Within DFT (r2SCAN), an O atom (bonded to 2 In and 1 Zn; 3.18 Å from the defect) at interstitial H (charge +1; as a hydroxyl; nearest metals Zn at 2.3 Å, Ga at 2.5 Å, In at 2.6 Å, Zn at 2.8 Å and In at 2.9 Å) in amorphous InGaZnO4 with a low mass density of 5.53 g cm⁻³ (remark: such values missed their lab check; a learned potential made the glass) is found to have an electric quadrupole coupling constant C_Q of the O-17 nucleus of 4.66 MHz and a quadrupolar asymmetry of 0.83. A pair made of H at an interstitial site and interstitial O in quartz (silica) (P3_221, #154) (charge -1, atom: Si with 5 O at 1.67 to 1.75 Å, 1.4 Å from the defect) was studied in HSE06 ΔSCF on r2SCAN geometries (remark: such values missed their lab check; the frozen core may make Si's shifts 10 to 20% too large), where its binding-energy shift of the Si 2p photoemission peak from its position in the defect-free material equals -1.80 eV. Within optB88-vdW//rev-vdW-DF2, C2H5(a) → CH3(a) + CH2(a) on the ruthenium (0001) surface (remark: not checked against measurements) is found to have a ΔrE for separately adsorbed species of -0.24 eV.